| compound | symmetry | case | theory | remark | result |
|---|---|---|---|---|---|
| AlN(10-10) surface with one NH2 bonded to each topmost Al atom and one H to each topmost N atom | - | reaction N-AlMeCl* + H → N-AlCl* + CH4 (ligand's removal by a hydrogen atom; following N-H* + AlMe2Cl → N-AlMeCl* + CH4; the grafted Al is bonded to one N and one NH2 of the surface), 0.93 nm² cell | HSE06-D3(BJ)//r2SCAN+rVV10 | not checked against measurements | reaction barrier with respect to the adsorbed initial state 0.80 eV; transition-state energy relative to the separated reactants 0.79 eV; transition-state energy relative to the adsorbed products 2.15 eV; overall barrier Eb (biggest climb from any state to a downstream state, up to and including desorption) 0.80 eV |
| single Co atom adsorbed on the Rh(111) surface at a biaxial tensile strain of 1.5% | - | - | transition-state theory on r2SCAN+rVV10 with PBEsol's prefactor | not checked against measurements; the slab's magnetism may be an artefact; only a scale, as the barrier is under 3 kT | adatom hop rate per path along the easy diffusion direction at 400 °C 2.8e+11 s⁻¹ |
| bare Al(111) | - | Cl atom (in Cl3W; bonded to W, and to Al of the surface; one of 3 alike) of the adsorbed product of the step WCl4* → WCl3* + Cl* (earlier: WCl5 dissociates at its bond to Cl), coverage 0.91 per nm² | r2SCAN on r2SCAN+rVV10 geometries | the product may have lower forms | ground-state Bader charge of Cl -0.75 e; Bader charge on core-ionised Cl, counting the hole's positive charge -0.10 e; increase in the adsorbate's Bader electron population with the core hole (an overestimate of the charge transfer) 0.67 |
| CuAu-I ordered InGaAs2 | P-4m2 | In-on-As antisite, In and Ga in alternate (001) planes (the real alloy is mostly random), charge +2, atom: Ga with 3 As at 2.43 to 2.49 Å and 1 In at 2.57 Å, 2.6 Å from the defect | PBEsol ΔSCF on r2SCAN geometries | such values missed their lab check, which had only other elements; the ground state's spin is unsure; one k-point can split like atoms by about 0.3 eV; less sure, as charge may have moved towards the hole | change in gallium 2p binding energy from its perfect-crystal value -0.05 eV |